{"compound": "Au4 Bi4 O4 S3 Se1", "space_group": "Imm2, No. 44", "method": "DFT-PBEsol", "energy of formation [eV per atom]": -0.7}
{"compound": "Ba1 Ca2 Fe2 O9 Ru1", "space_group": "P3m1, No. 156", "method": "DFT-PBEsol", "energy of formation [eV per atom]": -2.0}
{"compound": "Fe1 S1 Se1", "space_group": "P213, No. 198", "method": "DFT (LDA)", "remark": "doubtful: it includes the strain energy of another functional's geometry", "energy of formation [eV per atom]": -0.6}
{"compound": "S1 Se1 Ta1", "space_group": "R3m, No. 160", "method": "PET-OMat-S (machine-learned potential)", "remark": "doubtful: it includes the strain energy of another functional's geometry", "energy of formation [eV per atom]": -0.9}
{"compound": "Fe1 Nb1 Ta2 Zr2", "space_group": "C2/m, No. 12", "method": "BEEF-vdW", "energy of formation [eV per atom]": -0.1}
{"compound": "HfZrPt2AlBi", "space_group": "I-4", "method": "DFT-PBEsol", "energy of formation [eV per atom]": -0.9}
{"compound": "Nb1 Ta8 V5", "space_group": "Pm, No. 6", "method": "PET-OMat-S (machine-learned potential)", "energy of formation [eV per atom]": 0.0}
{"compound": "Fe4 Ni7 Pd1", "space_group": "P-1, No. 2", "method": "WC", "remark": "doubtful: it includes the strain energy of another functional's geometry", "energy of formation [eV per atom]": 0.0}
{"compound": "Ir2 Ni1 Zr1", "space_group": "P4/mmm, No. 123", "method": "DFT-PBEsol", "energy of formation [eV per atom]": -0.6}
{"compound": "Ba2CP2Br2", "space_group": "C2/m", "method": "vdW-DF3-opt2", "energy of formation [eV per atom]": -1.2}
{"compound": "ordered In0.4Ga0.6As0.8Sb0.2", "space_group": "I-4m2, No. 119", "method": "PET-MAD-S 1.6+D3(BJ) (machine-learned potential)", "energy of formation [eV per atom]": -0.3}
{"compound": "N1 Ni8", "space_group": "Fm-3m, No. 225", "method": "DFT-r2SCAN", "energy of formation [eV per atom]": 0.1}
{"compound": "Ti3Co2Al3", "space_group": "P-62m", "method": "DFT-PBEsol", "energy of formation [eV per atom]": -0.5}
{"compound": "Bi1 Ge1 Pd1", "space_group": "C2/m, No. 12", "method": "MACE-MPA-0 (machine-learned potential)", "energy of formation [eV per atom]": -0.2}
{"compound": "Mo4 Nb3 W1", "space_group": "P4/mmm, No. 123", "method": "revTPSS", "energy of formation [eV per atom]": -0.1}
{"compound": "Al6 Nb1 Ti5", "space_group": "Immm, No. 71", "method": "DFT-HSE06", "remark": "doubtful: it includes the strain energy of another functional's geometry", "energy of formation [eV per atom]": -0.5}